r²SCAN+rVV10 gives an S vacancy with added F near the interface of amorphous HfO₂ on monolayer MoS₂ (1.5 Å into the monolayer MoS2 from interface 1) (remark: one site in one model; not checked against measurements) a binding energy (positive if bound) relative to interstitial F 0.3 Å into the monolayer MoS2 (Fermi level at the VBM of monolayer MoS2) of 2.4 eV and a binding energy (positive if bound) relative to interstitial F 0.3 Å into the monolayer MoS2 (Fermi level at mid-gap of monolayer MoS2) of 0.67 eV.